Within r2SCAN+rVV10, (111)-oriented bixbyite-phase Y2O3 with HCl adsorbed on its previously bare surface at an areal density of 9.3 nm⁻² (1.94 nm² surface cell) (remark: a rebuilt layer, which a real surface needn't reach; from a provisional projection) is found to have an average ICOHP of the intact O–Y back bonds before surface modification (lifted surface O bonded to 2 added H) of -4.81 eV and a mean ICOHP per surviving O–Y back bond on the modified surface (lifted surface O bonded to 2 of the added H atoms) of -3.26 eV.